Computed values

## amorphous SiO2 with 4.1 OH per nm², reaction [C2H3O2]* + Hf(OtBu)4 → OtBu* + [C2H3O2]Hf(OtBu)3 (Hf(OtBu)4 = tetrakis(tert-butoxo)hafnium) at a full inhibitor layer of acetic acid (bound by AcOH + OH* → C2H3O2* + H2O; 3.4 per nm²), less one molecule per cell,, 1.45 nm² cell
optB88-vdW//r²SCAN+rVV10 results
remark: not checked against measurements; one patch of a glass that a learned potential made; the slab has a lower form
transition-state energy relative to the separated reactants: -0.60 eV
activation barrier from the adsorbed state: 0.85 eV
energy of the adsorbed products relative to the separated reactants: -0.79 eV
energy of the separated products relative to the separated reactants: -0.57 eV